Computed values

Calculations on Hf-site Nb (site 1 of 3) in Hf₃VS₈ [P2/m, No. 10] (1 in 6) with r2SCAN+D3(BJ)-ATM yield a density of electronic states g(E) within roughly 0.4 eV on either side of the Fermi level of 0.311 states/eV per atom, a spin polarisation of the electronic states near the Fermi level of 66.62 %, a total magnetic moment per cell of 2.848 μ_B and a highest spin moment of any atom of 1.309 μ_B.
Calculations on Pt-site Fe in fluorite-type PtSn₂ (1 in 8) with DFT (r2SCAN) (remark: doubtful) yield a density of electronic states g(E) within roughly 0.4 eV on either side of the Fermi level of 0.307 states/eV per atom.
Calculations on La₆Rh₄Pd [I-42m, No. 121] with DFT (r2SCAN) yield a density of electronic states g(E) within roughly 0.4 eV on either side of the Fermi level of 0.615 states/eV per atom.
Calculations on Ti3Sn6S6P2Se10 [Cm] (far pair) with DFT (LDA) yield a density of electronic states g(E) within roughly 0.4 eV on either side of the Fermi level of 0.355 states/eV per atom.
With HISS, we obtain for InCu₅Ga₂ [I4/mmm, No. 139] a density of electronic states g(E) within roughly 0.4 eV on either side of the Fermi level of 0.173 states/eV per atom.
Calculations on Cu substituting for Zn in LaPt4Zn [Cmmm] (1 in 6) with DFT-PBEsol yield a density of electronic states g(E) within roughly 0.4 eV on either side of the Fermi level of 0.455 states/eV per atom.
With DFT (LDA), we obtain for Ge substituting for C (site 7 of 7) in TaSi6C7 [R3m] (3.57% Ge) a density of electronic states g(E) within roughly 0.4 eV on either side of the Fermi level of 0.178 states/eV per atom.
With vdW-DF3-opt2, we obtain for Ta-site Sb in TaSi₂ [P3₂12, No. 153] (1 in 9) a density of electronic states g(E) within roughly 0.4 eV on either side of the Fermi level of 0.312 states/eV per atom.